First-principles data

[PBEsol] Ru2RhAl3 (P-3m1): computed band-gap energy = 0.00 eV
[LDA] Ni3Sn (#194) (remark: doubtful): DOS within ~0.2 eV of EF = 0.570 states/eV per atom
[PBEsol] B33 ZrNi (Cmcm), (010) surface, 4.9 Å film: DOS within ~0.2 eV of EF = 1.035 states/eV per atom
[PBE+D3(BJ)] HfTiS2Se2 (#10), 2D form, 3 layers (remark: doubtful): DOS within ~0.2 eV of EF = 0.108 states/eV per atom